First-principles data

compound  system  functional  remark  bond length O-Si [Å]  hydrogen-bond length from H to its acceptor (accepted from O) [Å]  hydrogen-bond length from H to its acceptor (accepted from N) [Å]
amorphous SiO2 with a surface OH density of 4.1 nm⁻²  surface O atom (bonded to Si; accepting an H bond from N, accepting an H bond from O; 0.4 Å below the adsorbate-free surface's top heavy atom) beside reacted HNEtMe (turned into C3H10N (with H from the slab, with no bond to the surface)), coverage 0.69 per nm²  r²SCAN+rVV10  one small patch, and a learned potential made the glass; the surface is metastable, as it has a lower form; other products may be lower  1.58  1.67  1.38